Calculated properties

Q: What does DFT (r2SCAN) give for intermetallic Mg15Zr (space group No. 187)?
A: The Zr 4d orbital occupancy per atom is 4.0 and the barycentre of the filled part of the Zr 4d band referenced to the Fermi energy is -1.05 eV.

Q: What does r2SCAN+U give for SrV(PO4)2 (space group No. 2)?
A: The V 3d orbital occupancy per atom is 2.9, the normalized first moment of the occupied V 3d projected density of states about the VBM is -3.33 eV, the P 3p orbital occupancy per atom is 1.0, the normalized first moment of the occupied P 3p projected density of states about the VBM is -5.49 eV, the O 2p orbital occupancy per atom is 5.0 and the normalized first moment of the occupied O 2p projected density of states about the VBM is -3.36 eV.

Task: estimate the DFT (r2SCAN) result for Rb3Al2(PO4)3 (space group Cmc21).
Answer: O 2p orbital occupancy per atom 5.1 and normalized first moment of the occupied O 2p projected density of states about the VBM -2.97 eV

Q: What does DFT (r2SCAN) give for intermetallic CaLaPdAu (space group No. 38)?
A: The La 5d orbital occupancy per atom is 2.3, the barycentre of the filled part of the La 5d band referenced to the Fermi energy is -2.24 eV, the La 4f orbital occupancy per atom is 0.2, the barycentre of the filled part of the La 4f band referenced to the Fermi energy is -2.28 eV, the Pd 4d orbital occupancy per atom is 9.4 and the barycentre of the filled part of the Pd 4d band referenced to the Fermi energy is -3.12 eV.